* HfZr5Au2Ag (Fmm2): r²SCAN longest Ag bond length in the first coordination shell 3.221 angstrom
* GeSi4C5 (P3m1), on the lattice of SnSi4C5: HSE06@PBE computed smallest direct gap 4.032 eV
* ZnCd5O6 (#164), (0001) in-plane biaxial strain of +1.5%: GGA-PBEsol length of lattice vector a 3.317 angstrom, c 15.88 angstrom, theoretical density 7.944 g/cm^3, average nearest-neighbor distance ⟨dNN⟩ 2.315 angstrom, minimum distance from Zn to its nearest neighbors 2.213 angstrom, longest Zn bond length in the first coordination shell 2.213 angstrom
* Si2N2O (Cmc21), -1.2% biaxial strain in the (010) plane: GGA-PBEsol elastic strain energy 3.677 meV/atom, mean in-plane stress σ∥ (positive = tensile) -3.868 GPa